Calculated properties

compound & symmetry & system & functional & remark & result \\
\hline
Si₂CN₄ & #41 & Ta_C center & r²SCAN with HSE06 band edges & further charges may be stable & zero phonon line (hole capture at charge 0) 3.16 eV; relaxation energy (hole capture at charge 0) 1.71 eV; mean phonon energy (hole capture at charge 0) 81 meV; lower bound on the Huang Rhys factor (hole capture at charge 0) 21.0; classical barrier to nonradiative capture (hole capture at charge 0) 0.31 eV; emission peak if radiative (hole capture at charge 0) 1.45 eV \\
Mn₂HoGe₂ (0 0 1) surface & #139 & outermost layer a half-occupied layer of Ho, subsurface Ge and 2 Mn & r2SCAN meta-GGA & - & outer atoms move out from slab middle (Ho) -0.42 Å \\
molybdenite (MoS₂) & #194 & S_Mo center, at the chemical potential limit most favorable to the defect & r²SCAN+rVV10 with HSE06 band edges & The perfect crystal gains by a distortion that a defect or a carrier set off in another calculation, so it is probably unstable at 0 K, and these numbers are for the undistorted form & formation energy with Fermi level at valence band top (charge +1) 3.74 eV; formation energy with Fermi level at valence band top (charge 0) 3.44 eV; formation energy with Fermi level at valence band top (charge -1) 4.24 eV; formation energy with Fermi level at valence band top (charge -2) 5.68 eV \\
Ag2NiCr3Se8 & R-3m & (0001) surface, ending in Ag over 3 Se & r2SCAN meta-GGA & - & work function 6.2 eV \\
Ta₃HfC₄ & #221 & neutral V_Ta center, Ta-rich growth conditions & r2SCAN meta-GGA & - & unrelaxed formation energy 5.39 eV; change of net moment 0.0 μB \\
SiC & - & Bi–vacancy pair moving on the Si sublattice, 4H, +1 charge state, unpaired electrons: 2 & HSE06 hybrid DFT & this method missed its lab check & migration barrier (within the (0 0 1) plane) 6.98 eV \\
InMg₂AgTe₄ & #121 & Fe_Mg center, at the chemical potential limit most favorable to the defect & r²SCAN+rVV10 with HSE06 band edges & - & formation energy with Fermi level at valence band top (charge +1) -0.13 eV; formation energy with Fermi level at valence band top (charge 0) 0.42 eV; formation energy with Fermi level at valence band top (charge -1) 2.17 eV; formation energy with Fermi level at valence band top (charge -2) 4.95 eV \\
ZnSO₄ (1 1 0) surface & #63 & outermost layer O, subsurface S and 2 O & r2SCAN meta-GGA & - & outer atoms move out from slab middle (O) -0.03 Å \\
InMg₂Sr₃ (0001) surface & #164 & outermost layer a half-occupied layer of Mg, subsurface Sr and Mg & r2SCAN meta-GGA & - & work function 2.7 eV \\
ScPSe₃S & #2 & Cr_Sc center, at the chemical potential limit most favorable to the defect & r²SCAN+rVV10 with HSE06 band edges & - & formation energy with Fermi level in mid gap 0.58 eV \\
C₃₀H₂₆Cu₃N₄O₁₀ (0 1 0) surface & #2 & outermost layer H (out of 4 H), subsurface a half-occupied layer of H, C, C, a half-occupied layer of H, C, 3 H (out of 4 H) and C, from the bulk band edges & HSE06 hybrid DFT & - & electron affinity 2.8 eV \\
Al₃Ba₄Ge₅ (101̄0) surface & #187 & outermost layer Al (out of AlGe₃), subsurface Ge (out of Al₂Ge₂), a half-occupied layer of Ba and AlGe₃ & r2SCAN meta-GGA & - & work function 3.8 eV \\
PtOF₂ & #29 & Ptᵢ center & r²SCAN+rVV10 with HSE06 band edges & further charges may be stable & unpaired electrons (charge +3) 1; unpaired electrons (charge +2) 0.00 \\
Ir₃Ba₄O₁₀ (1 1 0) surface & #14 & outermost layer Ir, subsurface Ba & r2SCAN meta-GGA & - & work function 3.9 eV \\
NiS6F2 & C2/m & - & r²SCAN+rVV10 & - & volume 17 Å³/atom \\
CuAu-I ordered In₀.₅Ga₀.₅As (1 0 0) surface & #115 & outermost layer GaAs, subsurface InAs, from the bulk band edges & HSE06 hybrid DFT & - & electron affinity 4.6 eV \\
AlHg₂CuTe₄ (0 1 0) surface & #31 & outermost layer Hg₂Te₂, subsurface CuAlTe₂, from the bulk band edges & HSE06 hybrid DFT & - & electron affinity 4.2 eV \\
Ca₂Ge (0 0 1) surface & #62 & outermost layer Ca, subsurface Ge, from the bulk band edges & r2SCAN meta-GGA & - & electron affinity 2.0 eV \\
antiperovskite La3AlN & Pm-3m & - & r²SCAN+rVV10 & - & theoretical band gap 0.0 eV \\
WMoSe4 & P-3m1 & Mo vacancy & r²SCAN+rVV10 with HSE06 band edges & further charges may be stable & emission width at 300 K (electron capture at charge 0) 0.20 eV \\
YP₅ & #11 & O_P center, defect at 4f (0.29, 0.53, 0.4), synthesis conditions under which it forms most readily & r²SCAN with HSE06 band edges & - & formation energy with Fermi level at valence band top (charge +1) 1.98 eV; formation energy with Fermi level at valence band top (charge 0) 2.61 eV; formation energy with Fermi level at valence band top (charge -1) 3.37 eV \\
NdGa3(BO3)4 & R32 & Ga on Nd's site & r²SCAN with HSE06 band edges & further charges may be stable & emission width at 300 K (hole capture at charge -2) 0.80 eV \\
CuAl3P2Se2 & P-4m2 & (114) surface, ending in CuAl3P2Se2 over CuAl3P2Se2 & r2SCAN meta-GGA & - & outer atoms move out from slab middle (P) 0.13 Å; outer atoms move out from slab middle (Cu) -0.56 Å \\
BaP₄Te₂ (0 0 1) surface & #62 & outermost layer Te, subsurface P, P, BaTe and 2 P, from the bulk band edges & r²SCAN+rVV10 & - & ionization energy 5.1 eV \\